Simulation summary

Compound, Space group, Functional, avg. distance from Zr to its 11 NNs [Å]
HfZr5Si3, No. 38, r2SCAN meta-GGA, 3.057